BaCoIn3 in Pm-3m
functional: SevenNet-0 (machine-learned potential)
B_0: 58 GPa

tetragonal ZnAu2Pd2 in I4/mmm
functional: PET-OMAD-S (machine-learned potential)
B_0: 167 GPa

cubic ordered Nb0.75Ta0.25 in Fm-3m
functional: SOGGA
B_0: 192 GPa

ZrAl2Si2 in P-3m1
functional: PET-MAD-S 1.6 (machine-learned potential)
B_0: 101 GPa

tetragonal Pd3NiNb4Ta4 in I4mm
functional: PBEsol
B_0: 209 GPa

K2NaBi in F-43m
functional: PBEsol
B_0: 15 GPa

orthorhombic NiPtMo2 in Pmm2
functional: HSE06
B_0: 286 GPa

Nb5Ni in P4/mmm
functional: PBEsol
B_0: 190 GPa

tetragonal VW3 in P4/mmm
functional: r2SCAN
B_0: 292 GPa

rhombohedral InAuPtBa in R3m
functional: PBEsol
B_0: 60 GPa

tetragonal La3O4At in P4/mmm
functional: PBEsol
B_0: 58 GPa

tetragonal ZnMoTa2 in P4/mmm
functional: PBEsol
B_0: 204 GPa

tetragonal GaZn2V in P4/mmm
functional: vdW-DF2
B_0: 90 GPa

BeAg2IBr3 in Cm
functional: GFN1-xTB (tight binding)
B_0: 19 GPa

tetragonal Al4Nb2La in I4/mmm
functional: HSE06
B_0: 112 GPa

tetragonal InZnHfSc in P4mm
functional: PET-OMat-S (machine-learned potential)
B_0: 84 GPa

TaNbAs2P2 in P-1
functional: PBEsol
B_0: 154 GPa

monoclinic Cu2MgSiS2Te2 in C2
functional: PET-OMAD-S (machine-learned potential)
B_0: 65 GPa

monoclinic Be2F3I in Cm
functional: rVV10
B_0: 14 GPa

orthorhombic AuZr2B2 in Cmmm
functional: PET-OMAD-S (machine-learned potential)
B_0: 155 GPa

hexagonal Zr3Y in P-6m2
functional: PET-OMat-S (machine-learned potential)
B_0: 74 GPa

orthorhombic PdV in Pmma
functional: PET-OMAD-S (machine-learned potential)
B_0: 212 GPa

orthorhombic MoTi3 in Immm
functional: PET-MAD-S 1.6 (machine-learned potential)
B_0: 137 GPa

rhombohedral GaCuSrBa in R3m
functional: PET-MAD-S 1.6 (machine-learned potential)
B_0: 17 GPa

rhombohedral K3Cs3TeS2Se3 in R3
functional: HISS
B_0: 15 GPa

cubic V3TaC4 in Pm-3m
functional: PBEsol
B_0: 326 GPa

orthorhombic AlTi2SiGe in Imm2
functional: PET-OMat-S (machine-learned potential)
B_0: 125 GPa

trigonal AlGa2N2As in P3m1
functional: HSE06
B_0: 126 GPa

trigonal Rb4SeSO6 in P3m1
functional: PBEsol
B_0: 26 GPa

tetragonal Mg4Ca2Eu5Ba in I4/mmm
functional: PBEsol
B_0: 20 GPa

trigonal Ga2ZnPt2 in P-3m1
functional: PBEsol
B_0: 157 GPa

orthorhombic perovskite yttrium indium oxide
functional: MACE-MPA-0 (machine-learned potential)
B_0: 147 GPa